* pristine Ta-terminated θ-TaN (0001) surface, ordered monolayer of the amine C6H7N (R-NH2 → RNH2*, R = phenyl), areal density 3.84 nm⁻², 2-molecule supercell: rev-vdW-DF2 (remark: this kind of calculation missed its lab check; such tilts were far too large; a ring has leant over, and binds through its carbons) average inclination of the tails to the substrate normal 56.5 deg